Simulation summary

compound  space group  functional  result
Sr$_{2}$GaNbO$_{6}$  I4/m, #87  DFT-HSE06  clamped-ion dielectric permittivity ε(∞) 4.18; RI 2.04; optical anisotropy Δn 0.007; sub-bandgap reflectance 0.118; α$_{el}$ 15.1 Å³ per formula unit
Ca$_{2}$YBiO$_{6}$  R3, #146  DFT-r2SCAN  mean onsite force constant of the calcium atoms 131 N/m; mean onsite force constant of the yttrium atoms 240 N/m; mean onsite force constant of the bismuth atoms 467 N/m; mean onsite force constant of the oxygen atoms 158 N/m